Computed values

gaseous C2F5Br, name: bromopentafluoroethane
functional: ωB97X-D3(BJ)
Hirshfeld charge per F atom: -0.07 e
lowest net atomic charge on C from Hirshfeld population analysis: 0.11 e
most positive carbon Hirshfeld atomic charge: 0.19 e
Hirshfeld charge on Br: 0.02 e